Simulation summary

one Ag atom filling a single Ni vacancy 1.6 Å beneath the Ni/Si-terminated (010) facet of NiSi, unit cell with b < a < c; rev-vdW-DF2 (remark: metastable, as the impurity lies lower away from the site); vertical position of Ag above the clean surface's outermost atoms: -1.47 angstrom; off-site displacement of Ag: 0.18 angstrom; r(Ag–nearest Si): 2.44 angstrom; r(Ag–nearest Ni): 2.65 angstrom; Bader charge of the silver atom: -0.48 e; largest atomic displacement in the host lattice: 0.35 angstrom